| Formula | Space group | Case | Functional | Remark | Result |
|---|---|---|---|---|---|
| tetragonal FeRh₃Al₂(101) surface | #123 | 11.2 Å thin film | r2SCAN | - | avg. NN distance rNN 2.511 angstrom; slab thickness between the outermost nuclei 10.04 angstrom; shortest interatomic distance d_min 2.437 angstrom |
| CuSnBiTe3 | P21/m | (010) surface, 8.5 Å film | r2SCAN | - | avg. NN distance rNN 2.756 angstrom; slab thickness between the outermost nuclei 6.761 angstrom; shortest interatomic distance d_min 2.500 angstrom |
| monoclinic Bi₂Te₂Se(010) surface | #11 | 10.8 Å thin film | HSE06 | - | avg. NN distance rNN 2.816 angstrom; slab thickness between the outermost nuclei 10.08 angstrom; shortest interatomic distance d_min 2.619 angstrom |
| Hf2ZnN | R-3m | (11-20) surface, 6.4 Å film | r2SCAN | - | avg. NN distance rNN 2.288 angstrom; slab thickness between the outermost nuclei 4.784 angstrom; shortest interatomic distance d_min 2.065 angstrom |
| wolframite-type ScNbO4 | P2/c | (110) surface, 7.3 Å film | HSE06 | - | avg. NN distance rNN 1.867 angstrom; slab thickness between the outermost nuclei 6.191 angstrom; shortest interatomic distance d_min 1.829 angstrom |
| monoclinic SnGe₄C(010) surface | #8 | 3.8 Å thin film | r2SCAN | - | avg. NN distance rNN 2.111 angstrom; slab thickness between the outermost nuclei 3.145 angstrom; shortest interatomic distance d_min 1.866 angstrom |
| orthorhombic LaYIrGa(010) surface | #38 | 4.2 Å thin film | r2SCAN | - | avg. NN distance rNN 2.632 angstrom; slab thickness between the outermost nuclei 3.161 angstrom; shortest interatomic distance d_min 2.521 angstrom |
| monoclinic MgLu₂TiO₆(010) surface | #14 | 8.3 Å thin film | HSE06 | - | avg. NN distance rNN 1.974 angstrom; slab thickness between the outermost nuclei 7.312 angstrom; shortest interatomic distance d_min 1.807 angstrom |
| Ta₂NbAl₂ | - | (100)-oriented film, ~14 Å thick, indexed on the ordered crystal's axes, outermost Al replaced by In | PBEsol | - | avg. NN distance rNN 2.626 angstrom; geometric thickness (center to center of the outermost atoms) 13.20 angstrom; nearest-neighbor distance between a substituted site and the rest of the film 2.748 angstrom |
| orthorhombic HfCo₆Ga₅(010) surface | #65 | 12.2 Å thin film | r2SCAN | - | avg. NN distance rNN 2.473 angstrom; slab thickness between the outermost nuclei 10.48 angstrom; shortest interatomic distance d_min 2.407 angstrom |
| tetragonal Ag₂CuSnSe₄(100) surface | #121 | 8.5 Å thin film | r2SCAN | - | avg. NN distance rNN 2.493 angstrom; slab thickness between the outermost nuclei 8.656 angstrom; shortest interatomic distance d_min 2.390 angstrom |
| CaLaPd2As2 | P-3m1 | (11-20) surface, 4.3 Å film | r2SCAN | - | avg. NN distance rNN 2.605 angstrom; slab thickness between the outermost nuclei 2.228 angstrom; shortest interatomic distance d_min 2.446 angstrom |
| trigonal Nb₂CSSe | #156 | 2D slab, layer number N = 1 | r²SCAN+D3(BJ) | - | avg. NN distance rNN 2.362 angstrom; geometric thickness (center to center of the outermost atoms) 5.764 angstrom; a-axis length 3.296 angstrom |
| tetragonal CsBr₂(110) surface | #139 | 6.9 Å thin film | HSE06 | - | avg. NN distance rNN 2.987 angstrom; slab thickness between the outermost nuclei 3.596 angstrom; shortest interatomic distance d_min 2.403 angstrom |
| W₂Ga₂Al₇ | - | (010)-oriented film, ~12 Å thick, indexed on the ordered crystal's axes, outermost Ga replaced by Pb | PBEsol | - | avg. NN distance rNN 2.622 angstrom; geometric thickness (center to center of the outermost atoms) 12.82 angstrom; nearest-neighbor distance between a substituted site and the rest of the film 3.031 angstrom |
| trigonal Hf₂CoCuGe₂(112̄0) surface | #156 | 8.1 Å thin film | r2SCAN | - | avg. NN distance rNN 2.438 angstrom; slab thickness between the outermost nuclei 6.617 angstrom; shortest interatomic distance d_min 2.315 angstrom |
| Fe₁₀Si | - | (100)-oriented film, about 10 Å thick, with cobalt in place of the outermost iron | PBEsol | - | avg. NN distance rNN 2.367 angstrom; geometric thickness (center to center of the outermost atoms) 9.275 angstrom; nearest-neighbor distance between a substituted site and the rest of the film 2.277 angstrom |
| tetragonal SrPd₂InSi(100) surface | #129 | 4.3 Å thin film | r2SCAN | - | avg. NN distance rNN 2.556 angstrom; slab thickness between the outermost nuclei 2.354 angstrom; shortest interatomic distance d_min 2.361 angstrom |
| trigonal Pt₇Pd₂(0001) surface | #162 | 20.3 Å thin film | r2SCAN | - | avg. NN distance rNN 2.765 angstrom; slab thickness between the outermost nuclei 18.16 angstrom; shortest interatomic distance d_min 2.760 angstrom |
| Li2CN2 | I4/mmm | (100) surface, 3.7 Å film | r2SCAN | - | avg. NN distance rNN 1.527 angstrom; slab thickness between the outermost nuclei 1.679 angstrom; shortest interatomic distance d_min 1.230 angstrom |
| tetragonal Rb₂CdF₂Cl₂(100) surface | #139 | 4.6 Å thin film | HSE06 | - | avg. NN distance rNN 2.453 angstrom; slab thickness between the outermost nuclei 2.632 angstrom; shortest interatomic distance d_min 2.206 angstrom |
| tetragonal VCo₃Ni₄(100) surface | #139 | 3.4 Å thin film | r2SCAN | doubtful | avg. NN distance rNN 2.369 angstrom; slab thickness between the outermost nuclei 1.871 angstrom; shortest interatomic distance d_min 2.338 angstrom |
| rhombohedral In₃GaPSb₃(112̄0) surface | #160 | 8.8 Å thin film | r2SCAN | - | avg. NN distance rNN 2.651 angstrom; slab thickness between the outermost nuclei 7.704 angstrom; shortest interatomic distance d_min 2.522 angstrom |
| hexagonal ZrTa₂NbN₄(112̄0) surface | #187 | 4.5 Å thin film | r2SCAN | - | avg. NN distance rNN 2.033 angstrom; slab thickness between the outermost nuclei 3.034 angstrom; shortest interatomic distance d_min 1.960 angstrom |